A Ga atom (bonded to 5 O; 3.74 Å from the defect) at an O vacancy (charge +2; the missing O was bonded to 4 Ga; nearest metals Ga at 2.1 Å, Ga at 2.2 Å, Ga at 2.3 Å, Ga at 2.5 Å and Ga at 3.4 Å) in Ga2O3 in the amorphous phase was studied in HSE06 on r²SCAN geometries (remark: such values missed their lab check; a learned potential made the glass), where its C_Q (e²qQ/h) of ⁷¹Ga equals 16.7 MHz.
Within HSE06, near-interfacial nitrogen vacancy in the Si2N2O/Si(001) system (2.4 Å into the amorphous Si2N2O from interface 1, at a site bonded to 3 Si) (remark: one site in one model; a metastable level; this method missed its lab check; includes rebonding) is found to have an unrelaxed charge transition level (-1 → 0, initial-state geometry) with respect to the valence band top of Si of -0.01 eV, a relaxation energy after the vertical transition from charge -1 to 0 of 0.82 eV and a configuration-coordinate difference ΔQ between the 0 and -1 charge states of 2.5 amu^½ Å.
Within rev-vdW-DF2, the transition state of hydrogen in-diffusion at the (111) surface of molybdenum (the most weakly bound atom of an adsorbed layer of 15.5 H atoms/nm² (8 per cell), with the others left on the surface, between its most stable site on the surface and that up to 2.15 Å deep) (remark: rough, as the saddle is mainly a motion of other atoms) is found to have a lower frequency of the two H modes orthogonal to the reaction coordinate in a rigid host of 1421 1/cm and a frequency ν of the stiffer of the two H vibrations perpendicular to the diffusion path, host held fixed of 1755 1/cm.
Within HISS, a La_Hf-C_O pair in monoclinic hafnia (on the O site with 3 Hf neighbours at a mean 2.08 Å, net spin 0 μB at charge +3 and 1 μB at charge +2) (remark: it has rearranged away from the named sites; such values missed their lab check) is found to have an Eem for electron capture at q = +3 (vertical, if radiative) of 1.56 eV and a vertical photoionisation energy for electron release from charge state +2 of 4.65 eV.
Within HSE06 ΔSCF, an O atom (bonded to 3 Hf at 2.05 to 2.14 Å; 3.0 Å from the defect's centre; 1.5 Å into the amorphous HfO2 from the interface at the N face (000-1) of GaN) at an N dangling bond (backed by three Ga) (charge -1; 1.1 Å into the GaN from the interface at the N face (000-1) of GaN) in a stack of (0001) GaN capped with HfO2 (remark: atoms' shifts narrowly missed their lab check; one small model of the interface) is found to have an O 1s chemical shift relative to the same atom in the absence of the defect of -0.19 eV.
A Si atom (bonded to 1 H at 1.76 Å and 3 C at 1.83 to 1.87 Å; bonded to the added H; 6.1 Å into the 4H-SiC from the interface at the Si face (0001) of 4H-SiC) at interstitial H (charge +1; 4.6 Å into the 4H-SiC from the interface at the Si face (0001) of 4H-SiC) in a stack of Al2O3/4H-SiC(0001) interface was studied in HSE06 ΔSCF (remark: atoms' shifts narrowly missed their lab check; one small model of the interface; the frozen core made Si's shifts 12% too large in test molecules), where its Si 2p core-level shift (CLS) referenced to the average binding energy inside the 4H-SiC with the defect absent equals 1.16 eV.
Within RPBE//rev-vdW-DF2, the reaction Hf(CH3O)(MeCp)2(CH3)* → Hf(CH3O)(MeCp)2* + CH3* on Hf/N-terminated HfN(100) (remark: DFT didn't follow the whole path; the reactant is unbound in this method, so this means little) is found to have an activation energy (Ea) relative to the adsorbed reactant state of 0.96 eV.
An O_i-V_Si pair in zinc-blende SiGe (an ordered alloy, net spin 0 μB at charge 0 and 1 μB at charge -1) was studied in DD-r²SCAN (remark: the same atoms are lower as another defect; from an extrapolated curve; such barriers missed their lab check, and real ones can be far lower), where its classical electron-capture energy barrier from the crossing of the configuration-coordinate curves, initial charge 0 equals 0.57 eV.
Within PBEsol, the band of the scissor of NH2 bonded to Si (2 modes per cell) at the reacting site after the step N-H* + Hf(NMe2)4 → N-Hf(NMe2)3* + HNMe2 on amorphous Si3N4 with 4.3 NH2 and 4.3 NH per nm² (1.2 nm² cell) (remark: not checked against measurements; one small patch, and a learned potential made the glass; the product may have lower forms; rough, from few k-points) is found to have an IR intensity per cell summed over both in-plane directions of 120 km/mol.
H* on Al/Ir-terminated IrAl(110) with 7.8 CH3* per nm² (1.02 nm² cell) was studied in rev-vdW-DF2, where its minimum adsorbate–surface H–Ir distance equals 1.63 Å.
Within r²SCAN+rVV10, Ru(10-10) + 1.1 S/nm² (adsorbed on the bare surface) (0.92 nm² cell) (remark: r2SCAN+rVV10's magnetism here may be an artefact; this method missed its lab check on level shifts) is found to have a WF of 4.86 eV and a work function change upon surface modification of 0.00 eV.
SiH3Cl on Si-terminated NbSi2(10-12) with 6.5 Br atoms per nm² preadsorbed (1.53 nm² cell) was studied in rev-vdW-DF2 (remark: the surface itself rearranges), where its net Bader charge of the adsorbate equals -0.01 e, its Δφ on adsorption equals 0.08 eV and its highest harmonic wavenumber of the adsorbate equals 2216 1/cm.